DFT results

monoclinic PbCl₂ (P2₁/m, no. 11) (+1.5% (100) biaxial strain) was studied in vdW-DF2, where its lowest zone-center optical phonon frequency (negative if imaginary) equals 37.83 cm^-1.

orthorhombic In₄AuAs₅ (Imm2, no. 44) was studied in DFT-r2SCAN, where its V/N equals 27.6 Å³/atom.